1. beta-SiB3: DFT-r2SCAN magnetization M 0.00 Bohr magnetons per atom
2. Al0.875Ga0.125As0.625Sb0.375/Al0.875Ga0.125Sb on In0.6875Ga0.3125As(001): HSE06 + SOC CBO (Al0.875Ga0.125Sb relative to Al0.875Ga0.125As0.625Sb0.375) 0.149 eV, VBO (Al0.875Ga0.125As0.625Sb0.375 relative to Al0.875Ga0.125Sb) -0.433 eV, calculated band gap E_g of Al0.875Ga0.125As0.625Sb0.375 1.42 eV, calculated band gap E_g of Al0.875Ga0.125Sb 1.14 eV
3. P-3m1 La2O2Se (0001)/Pm-3m BaSnO3 (100) stack, lattice match 3: r2SCAN+rVV10 work of separation per unit area 1.43 J m⁻², minimum interfacial distance 2.02 Å, interface dipole -0.232 eV
4. tetragonal Fe5Ni4 [No. 139]: DFT-r2SCAN magnetization M 1.87 Bohr magnetons per atom
5. Pm-3m YPt3 (110)/Ia-3 Sc2O3 (110): r2SCAN+rVV10 with HSE06 band edges (remark: this method failed a lab check: a barrier's change between two metals on one substrate) electron barrier height 2.36 eV, hole barrier height 3.33 eV
6. P4/mmm CoPt (101)/Pnma SrCaSn (100) stack: r2SCAN+rVV10 minimum interfacial distance 2.67 Å, interface dipole 3.20 eV
7. film of P63/mmc MoS2 (0001) on P-4m2 InGaAs2 (112) [zincblende (110)]: r2SCAN+rVV10 with HSE06 band edges VBO (MoS2 relative to InGaAs2) -0.577 eV, CBO (MoS2 relative to InGaAs2) 0.310 eV
8. Ga0.625Al0.375As/Ga0.9375Al0.0625As interface, coherently strained to (001)-oriented GaAs: HSE06 + SOC CBO (Ga0.9375Al0.0625As relative to Ga0.625Al0.375As) -0.259 eV, VBO (Ga0.625Al0.375As relative to Ga0.9375Al0.0625As) -0.180 eV, calculated band gap E_g of Ga0.625Al0.375As 1.81 eV, calculated band gap E_g of Ga0.9375Al0.0625As 1.37 eV